Simulation summary

Ag₃Al(100) slab [C2/m, monoclinic], 10.0 Å film by DFT-PBEsol -> electronic density of states near the Fermi level (within about 0.2 eV) 0.302 states/eV per atom